Calculated properties

crystal & symmetry & system & theory & average volume per atom [A^3/atom] \\
\hline
ordered Mg0.5Zn0.5WO4 & P2, no. 3 & - & PET-OMat-S (machine-learned potential) & 11.5 \\
MgCdSe2 & R3m & +1% biaxial strain in the (10-10) plane & PET-MAD-S 1.6 (machine-learned potential) & 27.8 \\